* Co3La3Sb in P63/m, (0001) facet, 10.6-Å-thick slab: HSE06 hybrid DFT N(E) within ~0.2 eV of EF 0.310 states/eV per atom, near-EF spin polarization 29.59 %, highest spin moment of any atom 1.801 Bohr magnetons
* InCuAgAu2 in R3m, (11-20) facet, 4.5-Å-thick slab: HSE06 hybrid DFT N(E) within ~0.2 eV of EF 0.254 states/eV per atom
* Ni2ScLaSi2 in P-3m1, (11-20) facet, 4.1-Å-thick slab: EV93 N(E) within ~0.2 eV of EF 0.862 states/eV per atom
* Rh3Ga in Pm-3m, (111) surface, 6.6 Å film: r2SCAN meta-GGA N(E) within ~0.2 eV of EF 1.102 states/eV per atom